on Ru(10-15), the step SiH3OC(CH3)(CHC(CH3)(O))(a) → acac(a) + SiH3(a), acac: acetylacetonate | r2SCAN+rVV10//rev-vdW-DF2 (remark: the same calculation in rev-vdW-DF2 missed its lab check; it probably has a faster way to split; only an estimate, as no saddle converged; a reactant or product has no intact minimum) | Ea,app (from the gas-phase reactant) -2.54 eV
the gas-phase dissociative ionization e⁻ + SiF2Br → SiFBr⁺ + F + 2 e⁻ | r2SCAN-D4//ωB97X-D3(BJ) (remark: not checked against measurements) | thermodynamic threshold energy at 0 K 14.45 eV
substitutional N on the O site in amorphous Ga-Zn-O (Ga:Zn = 1:2), O site originally coordinated by Ga (1.89 Å) and three Zn (1.96, 2.01 and 2.02 Å) | HSE06 (relaxed in HSE06) (remark: a learned potential made the glass; not checked against measurements, and a related check on crystals missed; one site in one model) | defect correlation energy U_eff -0.23 eV
Al(C2H5)3 adsorbed on Al-terminated θ-CuAl2(001) precovered with 2.2 acac per nm², 1.83 nm² cell, acac: acetylacetonate | optB88-vdW//rev-vdW-DF2 (remark: the same calculation in rev-vdW-DF2 missed its lab check on clean surfaces; the surface itself rearranges; the layer rearranges into a higher form than its reference, and a lower one may exist; the layer has a lower arrangement that the search missed; the clean surface's cell may differ in width; it binds differently on the clean surface) | ΔE_ads relative to the clean surface (positive = weaker adsorption) 0.15 eV
gas-phase reaction Ir(allyl)(cod) + NH3 → Ir(NH2)(cod) + propene, cod: 1,5-cyclooctadiene | PBE0-D3(BJ) (remark: not checked against measurements; a species has a lower, rearranged form) | ΔH_rxn at 298 K 110.2 kJ/mol | reaction entropy at 298 K and 1 bar 45 J/(mol K)
Cl on O's site in amorphous In-Ga oxide (In:Ga = 2:1), mean over sites, Fermi level at the conduction band minimum, against ½Cl2 and ½O2 | HISS (remark: a learned potential made the glass; not checked against measurements; some sites trap no further electrons) | ΔEf (charge +1) 2.36 eV
dissociative (e,2e) reaction of gas-phase TaF2 leading to neutral TaF and the F⁺ ion | PBE0-D3(BJ)//ωB97X-D3(BJ) (remark: not checked against measurements; a ground state's spin is unsure) | thermodynamic threshold energy at 0 K 24.08 eV
O abstraction from adsorbed cyclo[CH(O)CHCHCHCH] by the Rh(211) surface to form Cp(ads) and O(ads) | r2SCAN+rVV10//rev-vdW-DF2 (remark: not checked against measurements; the slab's lower magnetic state isn't used) | ΔE of reaction with adsorbates at infinite separation -0.93 eV